Computed values

Compound, Case, Theory, Remark, Result
hydrogen-passivated Si₀.₅Ge₀.₅(100)-2×1 surface with a single H bonded to every dimer atom, "etch step (*Ge)2(*SiH)Ge(OH) + H2O(g) + H2O(g) → (*Ge)(*SiH)Ge(OH)2 + *GeH + H2O(g) (H2O breaking the Ge-Ge back bond, with a second H2O as the proton's relay), 1.22 nm² cell", HSE06-D3(BJ)//r²SCAN+rVV10, not checked against measurements; one random arrangement of the alloy, total binding energy of the two coadsorbed reactants relative to the free molecules and surface (negative if bound) -0.91 eV; ΔE (separated reactants → separated products) 0.50 eV; reaction energy from separated reactants to adsorbed products 0.05 eV; energy required to desorb the volatile reaction product 0.46 eV
β-Si₃N₄(0001) terminated with 6.0 OH/nm² and 6.0 NH/nm², "etch step (*N)2(*NH)SiF + HF(g) + NH3(g) → (*N)2SiF2···*NH2 + NH3(g) (HF adding across the Si-N back bond (to *NH), with NH3 as the proton's relay), 1.50 nm² cell", ωB97M-V//r²SCAN+rVV10, "not checked against measurements; a proton is already shared or passed in the adsorbed state; the surface is metastable, as it has a lower form", total binding energy of the two co-adsorbed molecules before reaction (negative if bound) -1.32 eV